Simulation summary

| formula | space group | system | functional | remark | bulk modulus B0 [GPa] | measured |
|---|---|---|---|---|---|---|
| CdAl₄Sb₄Se | R3m | - | SevenNet-0 (machine-learned potential) | - | 48 | - |
| TiPdSi | Pnma | - | r2SCAN | - | 178 | - |
| Sr₂Cu₂CdO₂Se₂ | I4/mmm | constrained to the Sr₂Cu₂ZnO₂Se₂ lattice | MACE-MPA-0 (machine-learned potential) | - | 88 | - |
| Nb₄B₂PtSe | P-6m2 | - | MACE-MPA-0 (machine-learned potential) | - | 138 | - |
| A15 Nb3Pt | Pm-3n | - | PBEsol | - | 225 | - |
| Li₂CdSiSe₃Te | Cm | - | MACE-MPA-0 (machine-learned potential) | - | 28 | - |
| silver antimony diselenide | R-3m | - | PET-OMat-S (machine-learned potential) | - | 57 | - |
| Hf₂ZrTi₃Sn₃ | Amm2 | - | r2SCAN | - | 121 | - |
| elemental selenium | Pm-3m | - | LDA | - | 83 | Se (P3121): bulk modulus = 8.3 GPa (298 K) |
| Zr₅Si₂C₃ | R-3m | constrained to the Zr₅Ga₂C₃ lattice | PBEsol | - | 139 | - |
| manganese(II) pyrovanadate | C2/c | - | PET-OMat-S (machine-learned potential) | - | 59 | - |
| NaSbSe₂ | R-3m | - | PBEsol | - | 39 | - |
| Mn4FePtNi4 | P4/m | - | PBEsol | - | 174 | - |
| CdCoSe₂ | P-4m2 | - | r2SCAN+rVV10 | not the ground state | 27 | - |
| NbMnNi2 | I4/mmm | on the lattice of MoMnNi2 | r2SCAN | - | 217 | - |
| In₇PAs₂Sb₄ | R3m | - | PET-OMAD-S (machine-learned potential) | - | 46 | - |
| Sc₅Co₄In | P4/mmm | - | PBEsol | - | 109 | - |
| SrPdMnGe2 | I-4m2 | - | MACE-MPA-0 (machine-learned potential) | - | 70 | - |
| Mg₅TaO₆ | C2/m | - | PBEsol | doubtful: a missing or small moment may come from starting with too little spin, or none | 151 | - |
| Cs₃ClBr₂ | P-3m1 | - | MACE-MPA-0+D3(BJ) (machine-learned potential) | - | 14 | - |
| Ti2WAl3 | Cmmm | - | PET-OMat-S (machine-learned potential) | - | 133 | - |
| ScAg₂InS₄ | P2/m | - | PBEsol | - | 50 | - |
| C₃Br₃N₃ | C2/c | - | rVV10 | - | 17 | - |
| K₂ScH₅ | P4/mmm | constrained to the K₂AlH₅ lattice | r2SCAN | - | 35 | - |